Simulation summary

We ran r2SCAN ΔSCF on Zn-site Li (Li$_\text{Zn}$) in InGaZnO$_4$ (P2/m) (Ga and Zn ordered in rows, charge -1, atom: O with 2 Ga at 1.87 Å, 1 Li at 2.02 Å and 1 Zn at 2.25 Å, 2.0 Å from the defect) (remark: such values missed their lab check) and found that its O 1s core-level shift relative to the same site in the perfect crystal is -0.76 eV, its O 1s binding energy minus its site-averaged value in the defect-free lattice is -0.50 eV, its initial-state contribution to the O 1s core-level shift relative to the same site in the perfect crystal is -0.85 eV and its final-state term of the O 1s CLS (referenced to the equivalent site in the defect-free bulk) is 0.09 eV.